Computed values

Task: estimate the ωB97M-V/SMD//B3LYP-D4 result for the second transition state in the aqueous cleavage of the W-O bond of WO2(OH)-OWO2OH (a cluster model of WO3) by NH2OH (by its O) (3 further explicit waters, etchant at 1 mol/L, a path on which the metal first binds the new group; at this point: W-O breaks).
Answer: partial charge on the central W from IAO population analysis 2.09 e and IAO charge on the leaving O -0.73 e

Task: estimate the ωB97M-V/SMD//B3LYP-D4 result for the second TS in the aqueous W-O bond-breaking reaction between HCl and the WO$_{2}$(OH)-OWO$_{2}$OH cluster model of WO$_{3}$ (3 further explicit waters, etchant at 1 mol/L, its parts already together, a path on which the metal first binds the new group; at this point: W-O breaks).
Answer: partial charge on the central W from IAO population analysis 1.98 e and IAO charge on the leaving O -0.69 e